At the DFT-PBE level, tetragonal Fe2CuNi(110) (space group P4/mmm, #123) (7.1 Å film) shows a calculated energy gap of 0.00 eV.
At the PBE0@PBE level, rhombohedral BeCdSSe(11-20) (space group R3m, #160) (3.9 Å film) shows an ionisation energy of 7.27 eV.
At the AM05 level, B substituting for C in Na2PdC2 (space group P-3m1) (under -1.2% of biaxial strain in the (0001) plane (on the ordered crystal's own axes), 16.7% B) (remark: doubtful) shows a net spin magnetic moment per cell of 0.235 Bohr magnetons and a largest on-site spin moment of 0.054 Bohr magnetons.
At the DFT-r2SCAN level, rock-salt HfC(110) (9.9 Å film) shows a work function Φ of 3.42 eV. In the lab, HfC (Fm-3m) shows a work function of 3.4 eV.
At the PW91 level, orthorhombic VSnO4(100) (space group Cmmm, #65) (6.5 Å film) (remark: doubtful: it includes the strain energy of another functional's geometry) shows a surface energy γ of 0.63 J m-2.
According to MS2, the point defect Cd(Ga) (next to 1 Ga and 3 Te) in a sheet of ordered GaTe0.5Se0.5 (25% Cd) (remark: doubtful) has a work function Φ of 5.66 eV.
At the DFT-PBE level, monoclinic Sc2TiSiO7 (space group Cm, #8) shows a bulk elastic modulus of 141 GPa.
At the DFT (LDA) level, tetragonal RuNiAl2(110) (space group P4/mmm, #123) (4.2 Å film) (remark: doubtful: it includes the strain energy of another functional's geometry) shows a surface energy γ of 2.60 J m-2.
According to PET-MAD-S 1.6+D3(BJ) (machine-learned potential), trigonal Al2CS (space group P3m1, #156) has a lowest optical phonon frequency at Γ (imaginary shown as negative) of 152.9 cm-1.
At the PET-OMat-S (machine-learned potential) level, Cd substituting for Zn in cubic perovskite RbZnF3 (space group Pm-3m) (1 in 8) shows an energy of substitution of 0.49 eV.
At the DFT (LDA) level, orthorhombic ordered W0.5Mo0.5Te2 (space group Pmn2_1, #31) shows a density of electronic states g(E) within roughly 0.4 eV on either side of the Fermi level of 0.342 states/eV per atom.
At the r2SCAN+D3(BJ) level, Sb2STe2 (space group R3m) (remark: doubtful: it includes the strain energy of another functional's geometry) shows a formation energy from the elements of -0.15 eV per atom.
At the DFT-r2SCAN level, monoclinic Ta4Nb3MoC6 (space group Pm, #6) shows a density of electronic states g(E) within roughly 0.4 eV on either side of the Fermi level of 0.291 states/eV per atom and a formation energy referenced to the R3m phases of Ta2Nb2C3 and Ta2Mo2C3 of -44.06 meV/atom.
At the DFT-PBEsol level, monoclinic ordered Ta0.5Nb0.5Al3(010) (space group C2/m, #12) (9.6 Å film) shows a work function Φ of 4.43 eV.
According to PET-OMat-S (machine-learned potential), tetragonal TiNbRu2 (space group P4/mmm, #123) has a bulk elastic modulus of 217 GPa.
At the DFT-PBE level, orthorhombic Mg2ZnO3(010) (space group Immm, #71) (6.4 Å film) shows a surface energy γ of 0.79 J m-2.